Computed values

Within HSE06+D3(BJ), PdSe6Br2 [P-1] is found to have a computed largest eigenvalue gap in the neighborhood of the Fermi level of 1.644 eV and a computed energy separation between the highest filled and lowest empty states of 1.644 eV.